First-principles data

1. wurtzite AlN, vanadium on the Al site, spin-polarized, total moment 0 μB at charge state +2 and 1 μB at charge state +1: HISS (remark: such values missed their lab check) emission width at 0 K (electron capture at charge +2) 0.68 eV